First-principles data

compound  symmetry  theory  heat capacity per unit mass at constant volume and 298 K [J/(g K)]
Co1 Cs2 O4 Si1  No. 36  r²SCAN+U  0.372